{"formula": "interstitial O in amorphous InGaZnO4 of low density (5.53 g/cm³)", "case": "at a site where it rests at charge 0 as a peroxide ion, with O bonded to Zn at 2.00 Å, Ga at 2.05 Å, In at 2.38 Å, and O bonded to Zn at 1.97 Å, Zn at 2.11 Å", "xc": "HSE06 hybrid DFT", "remark": "a learned potential made the glass; not checked against measurements, and a related check on crystals missed; a single hole may be bound too weakly; one site in one model; includes a lasting rearrangement of the glass", "transition level below conduction band (0/-1) [eV]": 1.08, "transition level below conduction band (-1/-2) [eV]": 1.19, "transition level above valence band (0/-1) [eV]": 1.53, "transition level above valence band (-1/-2) [eV]": 1.41}
{"formula": "AlSb (F-43m) with Te on 3.12% of the Sb sites (5.4×10²⁰ cm⁻³)", "case": "periodic array of neutral dopants, at the undoped r2SCAN+rVV10 lattice, no spin-orbit coupling", "xc": "r2SCAN meta-GGA", "remark": "not checked against measurements", "shift of the valence band edge on doping (aligned at the host's cores) [eV]": -0.055, "spectral weight kept by the valence band edge [%]": 99, "share of the valence band edge on Te [%]": 1.4, "shift of the conduction band edge on doping (aligned at the host's cores) [eV]": -0.052, "spectral weight kept by the conduction band edge [%]": 94, "share of the conduction band edge on Te [%]": 4.3}
{"formula": "adsorbate-free Pt(111)", "case": "Si atom (in Cl2Si; bonded to 2 Cl, and to 2 Pt of the surface) of reacted SiH2Cl2 (split into Cl2Si (on Pt) and 2 × H (on Pt)), coverage = 0.94/nm2", "xc": "RPBE ΔSCF on r2SCAN+rVV10 geometries", "remark": "not checked against measurements; other products may be lower", "core-level Si 2p3/2 binding-energy shift (relative to Si bonded to 2 H and 2 Cl in gaseous SiH2Cl2, after adding the adsorbate-free surface's work function) [eV]": -2.39}
{"formula": "V_Se+O near the a-Al2O3/1L-WSe2 interface", "case": "distance to interface 1 = 1.6 Å, in 1L-WSe2", "xc": "TASK", "remark": "one site in one model; a metastable level in HSE06; includes a wider rearrangement of the stack; an unsure charge correction; the same calculation in HSE06 missed its lab check", "transition level above valence band of monolayer WSe2 (-1/-2) [eV]": 1.08}